RPBE gives the W3Ge2Si4(010) surface [C2/m, #12] (6.9 Å slab) a near-Fermi-level density of states (DOS, window half-width ≈ 0.2 eV) of 0.669 states/eV per atom.
PBE predicts that the WNbC2(110) surface [P4/mmm, #123] (8.8 Å slab) has a near-Fermi-level density of states (DOS, window half-width ≈ 0.2 eV) of 0.528 states/eV per atom.
WC gives Li3Ga2 [R-3m] a near-Fermi-level density of states (DOS, window half-width ≈ 0.2 eV) of 0.186 states/eV per atom.
PBEsol predicts that a slab cut parallel to the (110) plane of CuY (~7 Å thick, outermost Y replaced by Zr) has a near-Fermi-level density of states (DOS, window half-width ≈ 0.2 eV) of 1.465 states/eV per atom and a largest local magnetic moment (spin contribution) of 0.000 μB.
r2SCAN+D3(BJ) gives the (010) surface of Ag3O4 [P21/c] (9.2 Å film) a near-Fermi-level density of states (DOS, window half-width ≈ 0.2 eV) of 0.578 states/eV per atom.
PBE predicts that the hcp aluminum(10-10) surface (14.8 Å slab) (remark: doubtful) has a near-Fermi-level density of states (DOS, window half-width ≈ 0.2 eV) of 0.456 states/eV per atom.
rev-vdW-DF2 gives CdSiSeTe2 [R3m, #160] a near-Fermi-level density of states (DOS, window half-width ≈ 0.2 eV) of 0.403 states/eV per atom.
LDA gives yttrium hexaboride [Pm-3m, #221] a near-Fermi-level density of states (DOS, window half-width ≈ 0.2 eV) of 0.118 states/eV per atom.
MS2 predicts that the MoSi2-type Zr2Cu(110) surface (6.8 Å slab) has a near-Fermi-level density of states (DOS, window half-width ≈ 0.2 eV) of 1.289 states/eV per atom.
PBE gives PtSTe [P3m1, #156] a near-Fermi-level density of states (DOS, window half-width ≈ 0.2 eV) of 0.262 states/eV per atom and an average Fermi velocity of 4.409 10⁵ m/s.
PBEsol predicts that the ZrHfCN(11-20) surface [R3m, #160] (4.9 Å slab) has a near-Fermi-level density of states (DOS, window half-width ≈ 0.2 eV) of 0.432 states/eV per atom.
r2SCAN gives the (010) surface of HfZr2N3 [C2/m] (4.8 Å film) a near-Fermi-level density of states (DOS, window half-width ≈ 0.2 eV) of 0.611 states/eV per atom.